Computed values

1. PbSi5N8 (Pm, #6): DFT-PBEsol (remark: doubtful) hole mass (harmonic mean over directions) 2.119 m_e